Simulation summary

| compound | space group | case | functional | remark | EA [eV] |
|---|---|---|---|---|---|
| (010)-oriented ordered Zr0.5Ti0.5O2 surface | P21/m, no. 11 | 7.7 Å thick film | DFT-PBEsol | - | 3.6 |
| GaS | P-6m2 | sheet, 1 layer | revPBE | - | 3.6 |
| ordered In0.5Ga0.5S | R3m, no. 160 | 2D sheet, 1 ML | r2SCAN+D3(BJ) | doubtful | 4.0 |
| ordered Sc0.5In0.5N | - | thin (11-20)-oriented layer, thickness ≈ 7 Å, Y substituted for the outermost Sc | DFT-PBEsol | - | 3.0 |